We ran transition-state theory on r2SCAN+rVV10 on MoO2Cl2 adsorbed on a full inhibitor layer of (dimethylamino)trimethylsilane (bound by SiMe3(NMe2) + H* → SiC3H9* + C2H7N; 2.0 per nm²) on OH- and NH-terminated β-Si3N4(0001) (6.0 OH/nm², 6.0 NH/nm²) (1.50 nm² supercell, gas pressure 10 Pa) (remark: not checked against measurements; the slab has a lower form; with estimated vibrations) and found that its common logarithm of the fraction of sites occupied by the intact molecule at equilibrium at 400 °C, disregarding reactions is -10.3.
We ran transition-state theory on rev-vdW-DF2//r2SCAN+rVV10 on bis(cyclopentadienyl)dimethylhafnium adsorbed on a full inhibitor layer of pyridine (bound by pyridine → pyridine*; 2.5 per nm²) on clean Ru(0001) (1.57 nm² supercell, gas pressure 10 Pa) (remark: not checked against measurements; with estimated vibrations) and found that its common logarithm of the fraction of sites occupied by the intact molecule at equilibrium at 250 °C, disregarding reactions is -8.3.
We ran transition-state theory on rev-vdW-DF2//r2SCAN+rVV10 on dicarbonyl(cyclopentadienyl)cobalt adsorbed on OH-terminated amorphous SiO2 (4.1 OH nm⁻²) (1.45 nm² supercell, gas pressure 10 Pa) (remark: not checked against measurements; one patch of a glass that a learned potential made; the slab has a lower form) and found that its common logarithm of the fraction of sites occupied by the intact molecule at equilibrium at 250 °C, disregarding reactions is -6.5.
When HfCl4 adsorbed on a full inhibitor layer of ethanol (bound by EtOH → C2H5O* + ½ H2; 4.7 per nm²), less one molecule per cell, on clean Cu(111) (1.48 nm² supercell, gas pressure 10 Pa) is calculated with transition-state theory on r2SCAN+rVV10 (remark: not checked against measurements; includes a rearrangement of the surface; the inhibitors move aside, over an unknown barrier; with estimated vibrations), the common logarithm of the fraction of sites occupied by the intact molecule at equilibrium at 250 °C, disregarding reactions is 0.0.
When HfCl4 adsorbed on a full inhibitor layer of benzenethiol (bound by PhSH + OH* → C6H5S* + H2O; 4.2 per nm²) on OH-terminated amorphous HfO2 (6.7 OH nm⁻²) (1.19 nm² supercell, gas pressure 10 Pa) is calculated with transition-state theory on rev-vdW-DF2//r2SCAN+rVV10 (remark: not checked against measurements; one patch of a glass that a learned potential made; with estimated vibrations), the common logarithm of the fraction of sites occupied by the intact molecule at equilibrium at 250 °C, disregarding reactions is -12.1.
When dicarbonyl(cyclopentadienyl)(ethyl)ruthenium adsorbed on clean W(110) (1.13 nm² supercell, gas pressure 10 Pa) is calculated with transition-state theory on r2SCAN+rVV10, the common logarithm of the fraction of sites occupied by the intact molecule at equilibrium at 250 °C, disregarding reactions is 0.0.
We ran transition-state theory on rev-vdW-DF2//r2SCAN+rVV10 on ethanol adsorbed on OH-terminated amorphous Al2O3 (7.2 OH nm⁻²) (1.11 nm² supercell, gas pressure 10 Pa) (remark: not checked against measurements; one patch of a glass that a learned potential made; the slab has a lower form) and found that its common logarithm of the fraction of sites occupied by the intact molecule at equilibrium at 250 °C, disregarding reactions is -3.9.
When MoO2Cl2 adsorbed on a full inhibitor layer of benzotriazole (bound by benzotriazole → C6H5N3*; 2.0 per nm²) on clean Mo(110) (1.54 nm² supercell, gas pressure 10 Pa) is calculated with transition-state theory on optB88-vdW//r2SCAN+rVV10 (remark: not checked against measurements; with estimated vibrations), the common logarithm of the fraction of sites occupied by the intact molecule at equilibrium at 400 °C, disregarding reactions is 0.0.
When bis(ethylcyclopentadienyl)ruthenium adsorbed on a full inhibitor layer of pyrrole (bound by pyrrole → C4H4N* + ½ H2; 3.9 per nm²) on clean TiN(100) surface (1.78 nm² supercell, gas pressure 10 Pa) is calculated with transition-state theory on r2SCAN+rVV10 (remark: not checked against measurements; the inhibitors move aside, over an unknown barrier; with estimated vibrations), the common logarithm of the fraction of sites occupied by the intact molecule at equilibrium at 250 °C, disregarding reactions is -10.4.